First-principles data

compound, space group, functional, result
Zr12ZnAl3, "P4/mmm, No. 123", r²SCAN, plasma frequency 3.17 eV; rms Fermi velocity 3.13 ×10⁵ m/s; resistivity times mean free path 16.3 ×10⁻¹⁶ Ω m²; lowest plasma frequency 3.13 eV; highest plasma frequency 3.27 eV; resistivity times mean free path along best axis 16.3 ×10⁻¹⁶ Ω m²
Zr3Ni2PtAl3, "P-62m, No. 189", r²SCAN, plasma frequency 3.24 eV; rms Fermi velocity 2.95 ×10⁵ m/s; resistivity times mean free path 15.4 ×10⁻¹⁶ Ω m²; lowest plasma frequency 2.50 eV; highest plasma frequency 4.36 eV; resistivity times mean free path along best axis 8.88 ×10⁻¹⁶ Ω m²
W4Rh5Cu, "Pmmm, No. 47", r²SCAN, plasma frequency 5.61 eV; rms Fermi velocity 5.37 ×10⁵ m/s; resistivity times mean free path 9.00 ×10⁻¹⁶ Ω m²; lowest plasma frequency 4.16 eV; highest plasma frequency 6.61 eV; resistivity times mean free path along best axis 6.60 ×10⁻¹⁶ Ω m²
La2ScPt3Ge4, "P-4m2, No. 115", r²SCAN, plasma frequency 3.55 eV; rms Fermi velocity 5.01 ×10⁵ m/s; resistivity times mean free path 21.1 ×10⁻¹⁶ Ω m²; lowest plasma frequency 1.93 eV; highest plasma frequency 4.13 eV; resistivity times mean free path along best axis 16.2 ×10⁻¹⁶ Ω m²
Nb2Zn3Ga3, Pmmm, r²SCAN, plasma frequency 5.13 eV; rms Fermi velocity 7.07 ×10⁵ m/s; resistivity times mean free path 14.9 ×10⁻¹⁶ Ω m²; lowest plasma frequency 5.02 eV; highest plasma frequency 5.32 eV; resistivity times mean free path along best axis 14.2 ×10⁻¹⁶ Ω m²
FePd2Pt5, I4/mmm, r²SCAN, plasma frequency 4.76 eV; rms Fermi velocity 3.81 ×10⁵ m/s; resistivity times mean free path 10.1 ×10⁻¹⁶ Ω m²; lowest plasma frequency 3.72 eV; highest plasma frequency 5.20 eV; resistivity times mean free path along best axis 8.85 ×10⁻¹⁶ Ω m²
BaPdAg2, "Cmcm, No. 63", r²SCAN, plasma frequency 3.41 eV; rms Fermi velocity 5.79 ×10⁵ m/s; resistivity times mean free path 25.3 ×10⁻¹⁶ Ω m²; lowest plasma frequency 2.87 eV; highest plasma frequency 3.71 eV; resistivity times mean free path along best axis 22.5 ×10⁻¹⁶ Ω m²
ScZr2Ru2, "Cmcm, No. 63", r²SCAN, plasma frequency 3.78 eV; rms Fermi velocity 4.91 ×10⁵ m/s; resistivity times mean free path 17.8 ×10⁻¹⁶ Ω m²; lowest plasma frequency 2.43 eV; highest plasma frequency 4.37 eV; resistivity times mean free path along best axis 12.8 ×10⁻¹⁶ Ω m²
TbRuAsO, "P4/nmm, No. 129", r²SCAN, plasma frequency 2.81 eV; rms Fermi velocity 4.61 ×10⁵ m/s; resistivity times mean free path 29.9 ×10⁻¹⁶ Ω m²; lowest plasma frequency 0.40 eV; highest plasma frequency 3.42 eV; resistivity times mean free path along best axis 20.0 ×10⁻¹⁶ Ω m²
La4Mg3Rh2, P2/m, r²SCAN, plasma frequency 2.60 eV; rms Fermi velocity 3.39 ×10⁵ m/s; resistivity times mean free path 26.1 ×10⁻¹⁶ Ω m²; lowest plasma frequency 1.87 eV; highest plasma frequency 3.25 eV; resistivity times mean free path along best axis 17.0 ×10⁻¹⁶ Ω m²
YRhInGa4, P4/mmm, r²SCAN, plasma frequency 4.95 eV; rms Fermi velocity 8.40 ×10⁵ m/s; resistivity times mean free path 17.6 ×10⁻¹⁶ Ω m²; lowest plasma frequency 4.13 eV; highest plasma frequency 5.31 eV; resistivity times mean free path along best axis 15.2 ×10⁻¹⁶ Ω m²
CuAgAl2, "P4/mmm, No. 123", r²SCAN, plasma frequency 7.73 eV; rms Fermi velocity 10.1 ×10⁵ m/s; resistivity times mean free path 8.88 ×10⁻¹⁶ Ω m²; lowest plasma frequency 7.71 eV; highest plasma frequency 7.75 eV; resistivity times mean free path along best axis 8.82 ×10⁻¹⁶ Ω m²
La3RuI3, "P21/m, No. 11", r2SCAN+rVV10, plasma frequency 0.78 eV; rms Fermi velocity 2.59 ×10⁵ m/s; resistivity times mean free path 238 ×10⁻¹⁶ Ω m²; lowest plasma frequency 0.25 eV; highest plasma frequency 1.30 eV; resistivity times mean free path along best axis 89.8 ×10⁻¹⁶ Ω m²
Zr2Rh3Au, "P-3m1, No. 164", r²SCAN, plasma frequency 3.01 eV; rms Fermi velocity 4.12 ×10⁵ m/s; resistivity times mean free path 24.8 ×10⁻¹⁶ Ω m²; lowest plasma frequency 2.84 eV; highest plasma frequency 3.09 eV; resistivity times mean free path along best axis 24.7 ×10⁻¹⁶ Ω m²
Pt12AlSn3, "P4/mmm, No. 123", r²SCAN, plasma frequency 2.06 eV; rms Fermi velocity 2.77 ×10⁵ m/s; resistivity times mean free path 35.0 ×10⁻¹⁶ Ω m²; lowest plasma frequency 1.23 eV; highest plasma frequency 2.36 eV; resistivity times mean free path along best axis 26.8 ×10⁻¹⁶ Ω m²
BaPdSb, "P63/mmc, No. 194", r2SCAN+rVV10, plasma frequency 4.14 eV; rms Fermi velocity 5.17 ×10⁵ m/s; resistivity times mean free path 19.1 ×10⁻¹⁶ Ω m²; lowest plasma frequency 1.03 eV; highest plasma frequency 5.02 eV; resistivity times mean free path along best axis 13.3 ×10⁻¹⁶ Ω m²
Y5Mg, "P4/mmm, No. 123", r²SCAN, plasma frequency 2.63 eV; rms Fermi velocity 2.88 ×10⁵ m/s; resistivity times mean free path 21.3 ×10⁻¹⁶ Ω m²; lowest plasma frequency 1.09 eV; highest plasma frequency 3.13 eV; resistivity times mean free path along best axis 15.1 ×10⁻¹⁶ Ω m²
Mg3WPd12, "P4/mmm, No. 123", r²SCAN, plasma frequency 3.28 eV; rms Fermi velocity 3.05 ×10⁵ m/s; resistivity times mean free path 17.0 ×10⁻¹⁶ Ω m²; lowest plasma frequency 2.39 eV; highest plasma frequency 3.65 eV; resistivity times mean free path along best axis 14.6 ×10⁻¹⁶ Ω m²
CoIrTe6, R-3, r²SCAN, plasma frequency 3.13 eV; rms Fermi velocity 4.90 ×10⁵ m/s; resistivity times mean free path 26.2 ×10⁻¹⁶ Ω m²; lowest plasma frequency 2.85 eV; highest plasma frequency 3.64 eV; resistivity times mean free path along best axis 20.4 ×10⁻¹⁶ Ω m²
YCo2Cu, "R3m, No. 160", r²SCAN, plasma frequency 3.78 eV; rms Fermi velocity 4.31 ×10⁵ m/s; resistivity times mean free path 16.3 ×10⁻¹⁶ Ω m²; lowest plasma frequency 3.05 eV; highest plasma frequency 4.10 eV; resistivity times mean free path along best axis 14.0 ×10⁻¹⁶ Ω m²
Fr3Mn2Cl8, C2/m, r2SCAN+U+rVV10, plasma frequency 0.79 eV; rms Fermi velocity 1.25 ×10⁵ m/s; resistivity times mean free path 106 ×10⁻¹⁶ Ω m²; lowest plasma frequency 0.25 eV; highest plasma frequency 1.12 eV; resistivity times mean free path along best axis 59.1 ×10⁻¹⁶ Ω m²
MgZn3Sb3, "R-3, No. 148", r²SCAN, plasma frequency 3.29 eV; rms Fermi velocity 5.84 ×10⁵ m/s; resistivity times mean free path 28.8 ×10⁻¹⁶ Ω m²; lowest plasma frequency 2.54 eV; highest plasma frequency 3.60 eV; resistivity times mean free path along best axis 24.1 ×10⁻¹⁶ Ω m²
MgMnIr2, "P4/mmm, No. 123", r²SCAN, plasma frequency 3.55 eV; rms Fermi velocity 4.02 ×10⁵ m/s; resistivity times mean free path 17.2 ×10⁻¹⁶ Ω m²; lowest plasma frequency 3.42 eV; highest plasma frequency 3.80 eV; resistivity times mean free path along best axis 17.2 ×10⁻¹⁶ Ω m²
YAl, Pbcm, r²SCAN, plasma frequency 2.11 eV; rms Fermi velocity 2.64 ×10⁵ m/s; resistivity times mean free path 32.2 ×10⁻¹⁶ Ω m²; lowest plasma frequency 1.50 eV; highest plasma frequency 2.71 eV; resistivity times mean free path along best axis 20.6 ×10⁻¹⁶ Ω m²
Sr2Fe2Ge2N, "C2/m, No. 12", r²SCAN, plasma frequency 1.33 eV; rms Fermi velocity 2.29 ×10⁵ m/s; resistivity times mean free path 73.7 ×10⁻¹⁶ Ω m²; lowest plasma frequency 0.69 eV; highest plasma frequency 1.92 eV; resistivity times mean free path along best axis 41.6 ×10⁻¹⁶ Ω m²
Ca2CuGa3Ge4, "P-4m2, No. 115", r²SCAN, plasma frequency 5.36 eV; rms Fermi velocity 9.56 ×10⁵ m/s; resistivity times mean free path 18.6 ×10⁻¹⁶ Ω m²; lowest plasma frequency 1.70 eV; highest plasma frequency 6.45 eV; resistivity times mean free path along best axis 13.2 ×10⁻¹⁶ Ω m²
BaSr2CaAg, "P4/mmm, No. 123", r²SCAN, plasma frequency 2.63 eV; rms Fermi velocity 4.14 ×10⁵ m/s; resistivity times mean free path 31.6 ×10⁻¹⁶ Ω m²; lowest plasma frequency 2.61 eV; highest plasma frequency 2.65 eV; resistivity times mean free path along best axis 31.5 ×10⁻¹⁶ Ω m²
Tb2Co2I, "P63/mmc, No. 194", r²SCAN, plasma frequency 2.46 eV; rms Fermi velocity 3.54 ×10⁵ m/s; resistivity times mean free path 32.0 ×10⁻¹⁶ Ω m²; lowest plasma frequency 1.19 eV; highest plasma frequency 2.89 eV; resistivity times mean free path along best axis 24.0 ×10⁻¹⁶ Ω m²
Mg3Zn2, P42/mnm, r²SCAN, plasma frequency 5.90 eV; rms Fermi velocity 8.88 ×10⁵ m/s; resistivity times mean free path 13.4 ×10⁻¹⁶ Ω m²; lowest plasma frequency 5.89 eV; highest plasma frequency 5.92 eV; resistivity times mean free path along best axis 13.2 ×10⁻¹⁶ Ω m²
Ce3Ga, "Pm-3m, No. 221", r²SCAN, plasma frequency 2.83 eV; rms Fermi velocity 2.24 ×10⁵ m/s; resistivity times mean free path 17.7 ×10⁻¹⁶ Ω m²; spin polarisation of current -55 %
BaCa2Rh, "Cmcm, No. 63", r²SCAN, plasma frequency 2.76 eV; rms Fermi velocity 4.17 ×10⁵ m/s; resistivity times mean free path 27.8 ×10⁻¹⁶ Ω m²; lowest plasma frequency 2.58 eV; highest plasma frequency 2.86 eV; resistivity times mean free path along best axis 26.0 ×10⁻¹⁶ Ω m²
Sr4NiAu, "C2/c, No. 15", r²SCAN, plasma frequency 2.32 eV; rms Fermi velocity 3.48 ×10⁵ m/s; resistivity times mean free path 33.8 ×10⁻¹⁶ Ω m²; lowest plasma frequency 2.02 eV; highest plasma frequency 2.64 eV; resistivity times mean free path along best axis 27.6 ×10⁻¹⁶ Ω m²